| crystal | system | theory | shortest bond length Al-Ru [Å] | longest bond length Al-Ru [Å] | bond length Al-Al [Å] | bond length Al-O (to the adsorbate) [Å] |
|---|---|---|---|---|---|---|
| clean RuAl(110) | surface Al atom (bonded to 6 Ru and 2 Al, and to O of the adsorbate; 0.1 Å above the adsorbate-free surface's top heavy atom) beside intact adsorbed CF3COOH, adsorbed at an areal density of 1.00/nm² | r²SCAN+rVV10 | 2.53 | 2.68 | 2.95 | 1.93 |